Computed values

formula  space group  theory  rigidity modulus [GPa]  Young's modulus (Y) [GPa]
Li2Mn3F8  P-1  r2SCAN+U  27  71
Cr$_4$RuV$_5$  P4/mmm  r2SCAN  77  198
Mn$_4$RuTa$_5$  P4/mmm  r2SCAN  126  326
Bi$_4$LiNb$_3$O$_{14}$  C2/c  r2SCAN  53  137
Co$_4$MnTh  P$\bar{6}$m2  r2SCAN  30  84
Co$_5$Pt$_7$  Cm  r2SCAN  86  229
La3Te4  I-43d  PBEsol  29  75
CrB-type BNi  -  r2SCAN  121  317
Ca$_2$IN  P6$_3$/mmc  r2SCAN  36  89
CaLaNi2  Amm2  r2SCAN  19  51
Mg$_2$O$_3$V  Immm  r2SCAN+U  126  305
CoRu$_3$Y$_2$  R$\bar{3}$m  r2SCAN  36  102
gamma-Ba$_4$O$_9$Ta$_2$  P6$_3$/m  r2SCAN  35  91
Ge$_7$Ni$_{12}$Y$_2$  P$\bar{6}$  r2SCAN  53  143
Al$_2$MoZn  I4/mmm  r2SCAN  114  274
LiNiPO4  Cmcm  r2SCAN+U  72  183